Simulation summary

At the PBE level, NiSi2 in the type-B orientation on silicon with a substrate doping of 2.4 × 10²⁰ cm⁻³ shows a Schottky barrier height for electrons of 0.461 eV, a work of separation of 2.28 J/m², a depth of the Fermi energy within the bands of the slab itself of 0.00 eV, a log10 of the n-type specific contact resistivity of -8.74 Ω cm² and a log₁₀ ρc (p-type) of -8.97 Ω cm².

At the LDA level, Zr3Si5-contacted silicon with 1/3 Ga occupancy of plane 1 at a doping level of 2.5×10²⁰/cm³ shows a Schottky barrier height for electrons of -0.00377 eV, a work of separation of 2.82 J/m², a depth of the Fermi energy within the bands of the slab itself of 0.0038 eV and a log₁₀ ρc (p-type) of -8.43 Ω cm².